Simulation summary

Crystal	Space group	Theory	Remark	Mixing enthalpy with respect to P63/mmc In<sub>2</sub>Sb and P63/mmc Ga<sub>2</sub>Sb [meV/atom]
Ga<sub>3</sub>InSb<sub>2</sub>	#164	SevenNet-l3i5 (machine-learned potential)	doubtful: the cell and its end members may not have kept one structure	7.165